hexagonal SnAgLu(10-10) surface (P-62m), top layer a half-occupied layer of SnAgLu, then Ag by r²SCAN -> vacuum work function 3.9 eV
V5W3 (Cmmm), (100) surface, ending in VW3 over 4 V by r²SCAN -> vacuum work function 4.9 eV
C15 Pd2Ca(110) surface (Fd-3m), top layer Pd, then CaPd by r²SCAN -> vacuum work function 4.0 eV
La3Au4Zn4 (Immm), (001) surface, ending in LaAu2 over La by r²SCAN -> vacuum work function 3.5 eV